Simulation summary

At the r2SCAN0 level, hexagonal Ti$_5$Si$_3$ in No. 193 shows a spin moment of Ti of 0.51 μB.

At the optB88-vdW level, cubic Ti$_4$Ni$_2$O in No. 227 shows a spin moment of Ti of 0.11 μB and a spin moment of Ni of 0.08 μB.

At the OFR2 level, orthorhombic TiPd martensite shows a spin moment of Ti of 0.00 μB.

At the vdW-DF2 level, tetragonal TiAu$_2$ in No. 139 shows a spin moment of Ti of 0.66 μB.